Simulation summary

MACE-MPA-0+D3(BJ) (machine-learned potential) gives Mg2AsCl (P3m1) (+2.4% biaxial strain in the (0001) plane) a strain energy per atom of 8.145 meV/atom and an average in-plane stress (tensile positive) of 2.288 GPa.

PET-MAD-S 1.6 (machine-learned potential) gives CaSO4 (F-43m) (-1% uniaxial strain along [111]) a strain energy per atom of 0.062 meV/atom and a uniaxial normal stress (compression negative) of -0.133 GPa.